Simulation summary

Σ13 (510)/[001] symmetric tilt boundary in a bcc tungsten bicrystal by RPBE (remark: not checked against measurements) → work of separation 5.17 J/m²
the Σ3 (11-1)/(-1-15)[1-10] asymmetric tilt grain boundary in fcc Cu by DFT (r2SCAN) (remark: not checked against measurements; a lower structure may exist) → work of separation 2.72 J/m²
bcc Mo(110)/B/bcc Mo(110) junction with 12.5 B atoms per nm², sequence from the lowest layer up, close-packed atomic rows parallel to each other by DFT (r2SCAN) (remark: this method missed its lab check; an idealized interface) → work of separation (at the weakest cut) 5.25 J/m²